First-principles data

Compound; Case; Theory; Remark; Result
AlMe2Cl adsorbed on AlN(0001), with OH on three in four of the top Al atoms and H2O on the rest; associative (non-dissociative) adsorption at 1.00 nm⁻²; HSE06-D3//r2SCAN+rVV10; "not checked against measurements; the slab has an unscreened polarization field; the surface is metastable, as it has a lower form"; adsorption energy relative to half a free dimethylaluminum chloride molecule, [AlMe2Cl]2 -1.16 eV
AlMe2Cl adsorbed on Ge(111), with one Cl on each top Ge atom; coverage 0.80 per nm², intact; rev-vdW-DF2//r2SCAN+rVV10; not checked against measurements; adsorption energy relative to half a free dimethylaluminum chloride molecule, [AlMe2Cl]2 0.30 eV
AlMe3 adsorbed on bare α-MoO3(010); associative (non-dissociative) adsorption at 0.77 nm⁻²; RPBE-D3//r2SCAN+rVV10; "not checked against measurements; the gap nearly closes, so it's sensitive to the cell and method; at best metastable, as a reacted form is lower in r2SCAN+rVV10"; Ead with ½ E(Al2Me6) as the gas-phase reference -0.30 eV
O(ads) on the Si-terminated (111) face of CoSi₂; oxygen in the energetically favored site, area density 2.0 nm⁻²; rev-vdW-DF2; "this method missed its lab check on pure metals; the thin clean slab is slightly more stable with its upper planes slid"; energy change on adsorbing one oxygen atom from gaseous H₂O, leaving H₂ in the gas phase (negative if energy is released) -0.14 eV